Simulation summary

Task: estimate the r2SCAN result for Ag$_4$Ga$_2$Sr$_3$ [C2/m].
Answer: per-atom electron population of the occupied Ag(4d) states 9.8, occupied Ag 4d band center relative to the Fermi level -5.00 eV, per-atom electron population of the occupied Ga(4s) states 1.6, occupied Ga 4s band center relative to the Fermi level -6.00 eV, per-atom electron population of the occupied Ga(4p) states 2.9 and occupied Ga 4p band center relative to the Fermi level -1.82 eV

Q: What does r2SCAN give for B$_6$Co$_{12}$Sc [R$\bar{3}$m]?
A: The per-atom electron population of the occupied Sc(3d) states is 1.7, the occupied Sc 3d band center relative to the Fermi level is -2.32 eV, the per-atom electron population of the occupied Co(3d) states is 7.8, the occupied Co 3d band center relative to the Fermi level is -2.38 eV, the per-atom electron population of the occupied B(2p) states is 2.7 and the occupied B 2p band center relative to the Fermi level is -4.50 eV.

Task: estimate the r2SCAN+rVV10 result for Ce$_3$Cs$_4$Se$_8$Tl [R$\bar{3}$m].
Answer: per-atom electron population of the occupied Cs(5p) states 6.0, occupied Cs 5p band center relative to the Fermi level -8.96 eV, per-atom electron population of the occupied Tl(6s) states 1.6, occupied Tl 6s band center relative to the Fermi level -5.03 eV, per-atom electron population of the occupied Tl(6p) states 1.3 and per-atom electron population of the occupied Ce(5d) states 1.8

Q: What does r2SCAN+rVV10 give for NH4(H2O2)F [Pnma]?
A: The per-atom electron population of the occupied F(2p) states is 5.7 and the mean energy of the filled fluorine 2p states measured from the valence band edge is -2.82 eV.

Task: estimate the r2SCAN result for AsIrSb [P2$_1$/c].
Answer: per-atom electron population of the occupied As(4s) states 1.7, mean energy of the filled arsenic 4s states measured from the valence band edge -11.26 eV, per-atom electron population of the occupied As(4p) states 3.4 and mean energy of the filled arsenic 4p states measured from the valence band edge -3.70 eV

Q: What does r2SCAN give for Ba2CuTaS5 [Cmc21]?
A: The per-atom electron population of the occupied Ba(5p) states is 6.0, the occupied Ba 5p band center relative to the Fermi level is -12.53 eV, the per-atom electron population of the occupied Cu(3d) states is 9.6, the occupied Cu 3d band center relative to the Fermi level is -2.28 eV, the per-atom electron population of the occupied Ta(5d) states is 3.5 and the per-atom electron population of the occupied S(3p) states is 5.0.

Task: estimate the r2SCAN+U result for CoCuF$_6$Ni [C2/c].
Answer: per-atom electron population of the occupied Cu(3d) states 9.1, mean energy of the filled copper 3d states measured from the valence band edge -2.09 eV, per-atom electron population of the occupied Ni(3d) states 8.1, mean energy of the filled nickel 3d states measured from the valence band edge -2.96 eV, per-atom electron population of the occupied Co(3d) states 7.1 and mean energy of the filled cobalt 3d states measured from the valence band edge -2.54 eV

Task: estimate the r2SCAN+rVV10 result for BrCeI$_3$ [Cmcm].
Answer: per-atom electron population of the occupied Ce(5d) states 2.1, per-atom electron population of the occupied Ce(4f) states 1.1, mean energy of the filled cerium 4f states measured from the valence band edge -0.83 eV, per-atom electron population of the occupied I(5p) states 5.1, mean energy of the filled iodine 5p states measured from the valence band edge -1.41 eV and per-atom electron population of the occupied Br(4p) states 5.2

Q: What does r2SCAN give for Ca2Ir2Ga3Al [Cm]?
A: The per-atom electron population of the occupied Al(3p) states is 2.2 and the occupied Al 3p band center relative to the Fermi level is -3.19 eV.

Task: estimate the r2SCAN+rVV10 result for Cu$_2$RbSb$_2$Y [P$\bar{3}$m1].
Answer: per-atom electron population of the occupied Rb(4p) states 6.0, occupied Rb 4p band center relative to the Fermi level -12.34 eV, per-atom electron population of the occupied Y(4d) states 2.1, occupied Y 4d band center relative to the Fermi level -2.96 eV, per-atom electron population of the occupied Cu(3d) states 9.8 and occupied Cu 3d band center relative to the Fermi level -3.25 eV

Q: What does r2SCAN give for InLaRh$_4$ [F$\bar{4}$3m]?
A: The per-atom electron population of the occupied La(5d) states is 2.4, the occupied La 5d band center relative to the Fermi level is -2.44 eV, the per-atom electron population of the occupied La(4f) states is 0.2, the occupied La 4f band center relative to the Fermi level is -1.68 eV, the per-atom electron population of the occupied Rh(4d) states is 8.2 and the occupied Rh 4d band center relative to the Fermi level is -2.20 eV.

Q: What does r2SCAN+U give for CoF$_6$GaNa [P$\bar{3}$1c]?
A: The per-atom electron population of the occupied Co(3d) states is 7.1, the mean energy of the filled cobalt 3d states measured from the valence band edge is -2.01 eV, the per-atom electron population of the occupied Ga(4s) states is 0.4, the mean energy of the filled gallium 4s states measured from the valence band edge is -6.87 eV, the per-atom electron population of the occupied Ga(4p) states is 0.5 and the mean energy of the filled gallium 4p states measured from the valence band edge is -5.09 eV.

Task: estimate the r2SCAN result for CrFe$_2$Pt [P4/mmm].
Answer: per-atom electron population of the occupied Cr(3d) states 4.9, occupied Cr 3d band center relative to the Fermi level -2.76 eV, per-atom electron population of the occupied Fe(3d) states 6.7, occupied Fe 3d band center relative to the Fermi level -3.07 eV, per-atom electron population of the occupied Pt(5d) states 9.0 and occupied Pt 5d band center relative to the Fermi level -4.43 eV

Q: What does r2SCAN+rVV10 give for Ba$_2$BrO$_2$SSb [P2$_1$/m]?
A: The per-atom electron population of the occupied O(2p) states is 5.2, the mean energy of the filled oxygen 2p states measured from the valence band edge is -2.29 eV, the per-atom electron population of the occupied S(3p) states is 5.1, the mean energy of the filled sulfur 3p states measured from the valence band edge is -1.17 eV, the per-atom electron population of the occupied Br(4p) states is 5.7 and the mean energy of the filled bromine 4p states measured from the valence band edge is -1.93 eV.

Q: What does r2SCAN+U give for CoCrLa$_2$O$_6$ [P2$_1$/c]?
A: The per-atom electron population of the occupied La(5d) states is 1.1, the mean energy of the filled lanthanum 5d states measured from the valence band edge is -3.53 eV, the per-atom electron population of the occupied La(4f) states is 0.2, the mean energy of the filled lanthanum 4f states measured from the valence band edge is -2.56 eV, the per-atom electron population of the occupied Co(3d) states is 7.1 and the mean energy of the filled cobalt 3d states measured from the valence band edge is -3.29 eV.

Q: What does r2SCAN+rVV10 give for NdRbSe$_2$ [R$\bar{3}$m]?
A: The per-atom electron population of the occupied Rb(4p) states is 6.0, the mean energy of the filled rubidium 4p states measured from the valence band edge is -10.30 eV, the per-atom electron population of the occupied Nd(5d) states is 1.8, the per-atom electron population of the occupied Se(4p) states is 4.9 and the mean energy of the filled selenium 4p states measured from the valence band edge is -1.33 eV.